HSE06 on r2SCAN geometries run on a-In–Ga–Zn–O with cation ratio In:Ga:Zn = 5:1:3, In atom (bonded to 6 O at 2.11 to 2.40 Å) (the higher in coupling of 2 such), pristine, quenched model 1 (remark: such values missed their lab check, which had only other elements; a learned potential made the glass) finished: ¹¹⁵In nuclear quadrupole coupling constant (C_Q) = 106 MHz
CCSD(T)//PBE0-D3(BJ) run on the gas-phase reaction InF3(NH2Me) → InF3 + MeNH2 finished: reaction enthalpy for bond cleavage at 298 K = 153.9 kJ mol⁻¹
ωB97X-D3(BJ) run on gaseous ClO3F⁺, doublet, cation of: fluorotrioxochlorine finished: shortest centre–ligand Cl–O bond distance = 1.380 angstrom, longest Cl–O distance from the central atom to a ligand = 1.500 angstrom, R_Cl–F = 1.534 angstrom, narrowest F–Cl–O angle = 103 deg, maximum F-Cl-O angle = 107 deg, narrowest O–Cl–O angle = 108 deg
r²SCAN run on amorphous In-Zn oxide (In:Zn = 1:2), O atom (bonded to 1 In and 3 Zn; 3.61 Å from the defect) at an O vacancy (charge 0; the missing O was bonded to 2 In and 2 Zn; nearest metals In at 2.0 Å, Zn at 2.0 Å, Zn at 2.1 Å, In at 2.4 Å and Zn at 3.4 Å) (remark: not checked against measurements; a learned potential made the glass; it may ionize in a larger cell; with the core hole its sign may differ) finished: initial-state ΔBE(O 1s) vs. the O mean in the defect-free film = 0.56 eV, initial-state O 1s core-level binding energy shift relative to the same atom in the defect-free structure = 0.20 eV